DFT results

Formula; Symmetry; Theory; ε_2^inter(3 eV); ε_2^inter(5 eV)
Pd2PtZn3; P4/mmm; r2SCAN meta-GGA; 9.2; 6.7